Simulation summary

CuAl2 (I4/mcm), Ti migration by the vacancy mechanism, on Al's site, paired with a vacancy of Al / RPBE on r2SCAN geometries (remark: not checked against measurements; activation energies built on it missed their lab check) / migration energy in the (110) plane: 1.33 eV / upper bound on the 3D migration barrier: 2.36 eV / maximum saddle-point energy of the dopant-moving jumps, with the lowest dopant–vacancy pair as zero: 1.29 eV
elemental rhodium (Fm-3m), Cu on Rh's site at the top of the slip by 1/6[11-2] on (111) / r2SCAN meta-GGA / QTAIM charge of Cu in the site adjacent to the fault plane: 0.23 e / nearest-neighbor distance of Cu on the site nearest the fault plane: 2.627 Å / Q_Bader(Cu), far from the fault: 0.24 e / shortest interatomic distance to Cu at a site far from the fault: 2.679 Å / V_rel (far from the fault): -1.6 Å3
Si at the Σ11 (113)[1-10] symmetric tilt grain boundary in fcc Cu, sitting substitutionally on Cu positions, solute excess counted as 4.72 solute atoms per nm² / LAK + Landauer transport (remark: the same calculation in r2SCAN missed its lab check on pure metals' clean boundaries; may not be converged) / ΔγGB (specific resistance change from the clean GB): 0.205 fΩ m² / areal resistance: 0.272 fΩ m² / average electron reflection coefficient: 23.6 % / Landauer conductance per unit area: 0.8650 ×10¹⁵ S/m²
amorphous In-Ga-Zn-O (In:Ga:Zn = 2:1:2), O atom (of those within 4 Å) whose 1s level changes most at an O vacancy holding two H (charge 0) / LAK on r2SCAN geometries (remark: such values missed their lab check; a learned potential made the glass; some sites include a lasting rearrangement of the glass) / ¹⁷O NMR quadrupolar coupling magnitude abs(C_Q), averaged over 4 sites: 2.92 MHz / min abs(C_Q) of ¹⁷O over 4 sites: 2.38 MHz / max abs(C_Q) of ¹⁷O over 4 sites: 3.33 MHz / 1σ variation over 4 sites in the unsigned ¹⁷O NMR quadrupolar coupling C_Q: 0.42 MHz
hydrogen-free silicon oxycarbide glass with 9 atomic percent carbon (simulated as Si42C10O64), one CO2 molecule, lowest-energy solute site in one amorphous cell, centred 2.9 Å from the nearest atom of the solute-free host, minimum solute–host separation r(C–O) = 2.90 Å / r2SCAN+rVV10 (remark: not checked against measurements; the glass is a bond-switching model; for the intact gas, which may also react with the glass) / solution energy (relative to the free gas, negative if bound): -0.55 eV / change in zero-point energy on dissolution: 0.02 eV
Ca and Si co-doped wurtzite AlN (8.33% and 8.33% of cation sites, respectively), (0001)-oriented film at +2% biaxial strain, single Al40Ca4Si4N48 special quasirandom structure / r2SCAN meta-GGA (remark: the same calculation in r2SCAN+rVV10 missed its lab check) / high-frequency relative permittivity ε∞ perpendicular to c: 4.39 / high-frequency dielectric constant parallel to the c axis: 4.52
the aqueous conversion of [Ti(OH)3(H2O)3]⁺ (distorted octahedral, singlet) to [Ti(OH)3(H2O)2]⁺ (trigonal bipyramidal, singlet), balanced by liquid water / LC-ωPBE-D3(BJ)/SMD//B3LYP-D4 with no outer waters (remark: not checked against measurements) / standard free energy change ΔG° at 25 °C: 12.4 kJ/mol
a free-standing (-101) film of 8 cation layers cut from monoclinic (P21/c) HfO2, with 1 × (O replaced by NH) on each face per 35 Å² cell / one-shot HSE06 on r2SCAN+rVV10 orbitals and geometries (remark: not checked against measurements) / surface energy γ (mean of both faces, relative to the crystal and free NH3 and H2O at 0 K): 1.9 J/m² / E_rel w.r.t. bulk monoclinic P21/c, NH3(g) and H2O(g) at 0 K: 509.2 meV per cation / ΔE per O → NH substitution vs. the bare slab (NH3 in, H2O out, negative if favorable): 0.886 eV